DFT results

crystal  space group  functional  result
ScCoGe3  Cmmm  r2SCAN  states at the Fermi level per eV per atom of its element (Sc 3d) 0.74; states at the Fermi level per eV per atom of its element (Co 3d) 0.91; states at the Fermi level per eV per atom of its element (Ge 4s) 0.027; states at the Fermi level per eV per atom of its element (Ge 4p) 0.23
La6SiP2Te3  C2/m  r2SCAN+rVV10  states at the Fermi level per eV per atom of its element (La 5d) 0.60; states at the Fermi level per eV per atom of its element (La 4f) 0.074; states at the Fermi level per eV per atom of its element (Si 3p) 0.14; states at the Fermi level per eV per atom of its element (P 3p) 0.054; states at the Fermi level per eV per atom of its element (Te 5s) 0.002; states at the Fermi level per eV per atom of its element (Te 5p) 0.073
intermetallic Zr2Fe2Zn  Immm  r2SCAN  states at the Fermi level per eV per atom of its element (Zr 4d) 1.03; states at the Fermi level per eV per atom of its element (Fe 3d) 0.66; states at the Fermi level per eV per atom of its element (Zn 3d) 0.019
Mg14GaAl  Amm2  r2SCAN  states at the Fermi level per eV per atom of its element (Ga 4s) 0.096; states at the Fermi level per eV per atom of its element (Ga 4p) 0.44; states at the Fermi level per eV per atom of its element (Al 3p) 0.43
ordered W0.75Mo0.25  Cmcm  r2SCAN  states at the Fermi level per eV per atom of its element (W 5d) 0.32; states at the Fermi level per eV per atom of its element (Mo 4d) 0.42
Cs4Au3As (cesium gold arsenide)  Pmm2  r2SCAN  states at the Fermi level per eV per atom of its element (Au 5d) 0.032; states at the Fermi level per eV per atom of its element (As 4s) 0.00; states at the Fermi level per eV per atom of its element (As 4p) 0.61
In11Te16 (indium telluride)  P-4m2  r2SCAN+rVV10  states at the Fermi level per eV per atom of its element (In 5s) 0.13; states at the Fermi level per eV per atom of its element (In 5p) 0.059; states at the Fermi level per eV per atom of its element (Te 5s) 0.013; states at the Fermi level per eV per atom of its element (Te 5p) 0.11
Y4RhS3  Cmmm  r2SCAN  states at the Fermi level per eV per atom of its element (Y 4d) 0.93; states at the Fermi level per eV per atom of its element (Rh 4d) 0.33; states at the Fermi level per eV per atom of its element (S 3p) 0.067
Hf2Ta2AlC3 (hafnium tantalum aluminum carbide)  P63/mmc  r2SCAN  states at the Fermi level per eV per atom of its element (Hf 5d) 0.20; states at the Fermi level per eV per atom of its element (Ta 5d) 0.57; states at the Fermi level per eV per atom of its element (Al 3p) 0.074; states at the Fermi level per eV per atom of its element (C 2p) 0.23
MnCo3Ga2  P-3m1  r2SCAN  states at the Fermi level per eV per atom of its element (Mn 3d) 0.54; states at the Fermi level per eV per atom of its element (Co 3d) 0.76; states at the Fermi level per eV per atom of its element (Ga 4s) 0.022; states at the Fermi level per eV per atom of its element (Ga 4p) 0.23
intermetallic Mg4Ag  R-3m  r2SCAN  states at the Fermi level per eV per atom of its element (Ag 4d) 0.032
Cu4TeSeS2  I-4  r2SCAN  states at the Fermi level per eV per atom of its element (Cu 3d) 0.48; states at the Fermi level per eV per atom of its element (Te 5s) 0.015; states at the Fermi level per eV per atom of its element (Te 5p) 1.33; states at the Fermi level per eV per atom of its element (Se 4p) 0.85; states at the Fermi level per eV per atom of its element (S 3p) 0.66
LiCu2Si (lithium copper silicide)  Fm-3m  r2SCAN  states at the Fermi level per eV per atom of its element (Cu 3d) 0.10; states at the Fermi level per eV per atom of its element (Si 3p) 0.45
intermetallic BaIrPd2In4  R-3m  r2SCAN  states at the Fermi level per eV per atom of its element (Ba 5d) 0.45; states at the Fermi level per eV per atom of its element (Ir 5d) 0.58; states at the Fermi level per eV per atom of its element (Pd 4d) 0.22; states at the Fermi level per eV per atom of its element (In 5s) 0.071; states at the Fermi level per eV per atom of its element (In 5p) 0.33
intermetallic Ti5Tc4Cu  P4/mmm  r2SCAN  states at the Fermi level per eV per atom of its element (Ti 3d) 0.68; states at the Fermi level per eV per atom of its element (Tc 4d) 0.79; states at the Fermi level per eV per atom of its element (Cu 3d) 0.19
Ba8Au5F  I-4  r2SCAN  states at the Fermi level per eV per atom of its element (Ba 5d) 0.75; states at the Fermi level per eV per atom of its element (Au 5d) 0.023; states at the Fermi level per eV per atom of its element (F 2p) 0.020